Simulation summary

LAK on r2SCAN geometries run on a-InGaZnO (In:Ga:Zn = 1:4:1), O atom (bonded to 1 In and 2 Ga; 2.66 Å from the defect) at an O vacancy (charge +2; the missing O was bonded to 1 In, 1 Ga and 1 Zn; nearest metals Ga at 2.4 Å, Zn at 2.6 Å, In at 2.6 Å, Ga at 2.8 Å and Ga at 2.9 Å) (remark: such values missed their lab check; a learned potential made the glass) finished: quadrupole coupling C_Q of ¹⁷O = 4.95 MHz
RPBE on rescaled r2SCAN geometries run on copper dialuminide (CuAl2) (space group I4/mcm, tetragonal), unsupported 1.12-nm-thick nanosheet with (101) faces, made, 18 atomic layers, both faces Al-terminated and cut 0.34 Å above the next Cu layer, with 4.3 F atoms/nm² adsorbed in an ordered layer on the top face, 300 K, current along [1-1-1] (remark: not checked against measurements) finished: ballistic conductance per width = 6.59 G₀/nm, ballistic conductance per cross-sectional area = 0.446 ×10¹⁵ S/m², ratio to the bulk's ballistic conductance per area = 0.459, ratio to the bulk's conductivity (at the same constant relaxation time) = 0.280
HSE06 run on monoclinic HfO2 (space group P21/c), Sn on Hf's site next to W on Hf's site, in its lowest form at each charge (remark: the supercell may bias an open shell's anisotropy; not checked against measurements) finished: slope of the formation energy with tensile biaxial strain in the (001) plane (charge +1, Fermi level at the valence band top) = 170 meV/%, slope of the formation energy with tensile strain under uniaxial stress along [100] (charge +1, Fermi level at the valence band top) = 58 meV/%
optB88-vdW on rev-vdW-DF2 geometries run on bare NiAl(110) surface, ordered monolayer of the carboxylic acid C12H22O2 (R-COOH → RCOO* + ½ H2, R = undec-10-enyl) (remark: this kind of calculation missed its lab check) finished: packing density with the lowest energy per molecule (out of 3.46 and 4.33) = 4.33 molecules/nm²
PBEsol run on single Ag adatom at a close-packed step on the Ta(110) surface finished: distance to the nearest Ta atom (at the step's foot) = 2.69 Å, Bader charge (at the step's foot) = -0.52 e, magnitude of its Hirshfeld spin moment (at the step's foot) = 0.00 μB
rev-vdW-DF2 run on N(CH3)2(ads) → CH3NCH2(ads) + H(ads) on NbSi2(10-12) (Si termination, C precoverage 5.9 nm⁻²), 1.53 nm² cell (remark: the layer has a lower arrangement that the search missed; the surface itself rearranges; counts from the reactant's rearranged layer; the top may be too high, as its layer is in a higher form than the reactant's; the search may have missed a lower arrangement of the layer; the layer is metastable; a lower path, on which other bonds change too, may exist; the barrier may be too low, as DFT didn't follow the whole path) finished: C-H distance in the transition state (breaking bond) = 1.95 Å, magnitude of the transition state's imaginary frequency (rigid slab) = 50 cm-1, net Bader charge on the adsorbate in the transition state = -0.75 e, zero-point correction to the forward barrier = -0.13 eV
r2SCAN+rVV10 with HSE06 band edges run on rock-salt PbSe (space group Fm-3m), Mo on Pb's site (remark: a further charge may be stable; this method missed its lab check) finished: lowest stable charge = 0.00 e
r²SCAN run on w-Al0.75Sc0.25N:(Ca,O) with Ca substituting 4.17% of cations and O substituting 4.17% of anions, stress-free, one quasi-random Al34Sc12Ca2N46O2 cell, uniform polarization reversal through the layered hexagonal structure (remark: the same calculation in r2SCAN+rVV10 missed its lab check; real films switch at far lower fields) finished: intrinsic coercive field from the path's steepest slope (forward) = 17.6 MV/cm, intrinsic coercive field from the path's steepest slope (backward) = 17.1 MV/cm